bare Cu(111), ordered monolayer of the amine C8H19N (R-NH2 → RNH2*, R = octyl), 5.21 molecules per nm², 2 per cell by optB88-vdW on rev-vdW-DF2 geometries (remark: not checked against measurements; not every molecule is bonded to the surface) -> reaction energy per molecule (from the uncoated surface and the gas, negative if favourable) -1.46 eV
amorphous Si3N4 with 4.3 NH2 and 4.3 NH per nm², reaction N-H* + HfCp(NMe2)3 → N-Hf(C5H5)(NMe2)2* + HNMe2 (HfCp(NMe2)3 = (cyclopentadienyl)tris(dimethylamido)hafnium) at a full inhibitor layer of butanoic acid (bound by nPrCOOH + NH2* → C4H7O2* + NH3; 4.3 per nm²), 1.16 nm² cell, gas at 10 Pa by transition-state theory on HSE06-D3(BJ)//r2SCAN+rVV10 (remark: not checked against measurements; from a constrained structure, not a true saddle; its edge-sharing tetrahedra may be unusually reactive; one patch of a glass that a learned potential made; the final products' energy is unknown; the slab has a lower form; with estimated vibrations) -> log10 of the net rate per site in s⁻¹, ignoring competing reactions (150 °C) -63.4, log10 of the net rate per site in s⁻¹, ignoring competing reactions (250 °C) -52.1, log10 of the net rate per site in s⁻¹, ignoring competing reactions (350 °C) -44.4
surface reaction NiCl(ads) + H(ads) → Ni(ads) + HCl(ads) on NiAl(110), Al/Ni-terminated by harmonic transition-state theory on RPBE//rev-vdW-DF2 (remark: only an estimate, as no saddle converged) -> log10 of the forward rate constant in s⁻¹ (200 °C, per site at unit coverages) 0.9, log10 of the forward rate constant in s⁻¹ (300 °C, per site at unit coverages) 3.4, log10 of the forward rate constant in s⁻¹ (400 °C, per site at unit coverages) 5.2, log10 of the backward rate constant in s⁻¹ (300 °C, per site at unit coverages) 13.1
Sn single atom on freestanding 1H-MoS2 (monolayer) with a 21.8° tilt grain boundary of 5-7 dislocation cores and Mo-Mo bonds by r2SCAN+rVV10 (remark: not checked against measurements) -> barrier to pass through the sheet from where it lands 2.87 eV